Calculated properties

According to GGA-PBEsol, the Rh(Co) defect in inverse Heusler CoFe₂Si (F4̄3m, cubic) (1 of 8 replaced) has a substitution energy E_sub of 0.08 eV.

At the SOGGA11 level, the C(P) defect (site 2 of 2) in Al₃AsP₂ (P2₁, monoclinic) (1 of 16 replaced) (remark: doubtful: it includes the strain energy of another functional's geometry) shows a substitution energy E_sub of 2.00 eV.

According to DFT-LDA, the In(Ga) defect (site 2 of 2) in β-digallium triselenide (Cc, monoclinic) (1 of 12 replaced) (remark: doubtful: it includes the strain energy of another functional's geometry) has a substitution energy E_sub of 0.26 eV.

According to r²SCAN, the C(N) defect in Al₃NP₂ (Imm2, orthorhombic) (1 of 9 replaced) (remark: doubtful) has a substitution energy E_sub of 2.89 eV.

At the rev-vdW-DF2 level, the In(Zn) defect in cubic zinc dioxide (1 of 16 replaced) (remark: doubtful: it includes the strain energy of another functional's geometry) shows a substitution energy E_sub of 0.10 eV.

At the GGA-PBEsol level, the Cr(W) defect (site 2 of 3) in MoNbW₆ (Cmmm, orthorhombic) (1 of 24 replaced) shows a substitution energy E_sub of 0.42 eV.

According to WC, the Mo(Cu) defect in delafossite copper indium oxide (1 of 7 replaced) (remark: doubtful: it includes the strain energy of another functional's geometry) has a substitution energy E_sub of 2.30 eV.

According to HSE, the Y(La) defect (site 2 of 2) in Co₂La₃Ni₄ (C2/m, monoclinic) (1 of 9 replaced) has a substitution energy E_sub of -0.28 eV.

At the rVV10 level, P substituting for S (site 1 of 4) in Mo4S4Se3Te (P1) (1 in 8) (remark: doubtful: it relaxed to a cell whose proportions differ from the given one's by over 8%) shows a substitution energy E_sub of 1.38 eV.

At the r²SCAN+D3(BJ) level, the Hf(Zr) defect (site 2 of 2) in MoS₈WZr₂ (Pm, monoclinic) (1 of 8 replaced) shows a substitution energy E_sub of 0.08 eV.

At the DFT-LDA level, the Pb(Ag) defect in AgGaHg₂S₄ (I4̄2m, tetragonal) (1 of 4 replaced) (remark: doubtful: it includes the strain energy of another functional's geometry) shows a substitution energy E_sub of 0.72 eV.

According to DFT-LDA, As substituting for O (site 2 of 2) in Pb3O4 (P42/mbc) (1 in 16) (remark: doubtful: it includes the strain energy of another functional's geometry) has a substitution energy E_sub of 4.35 eV.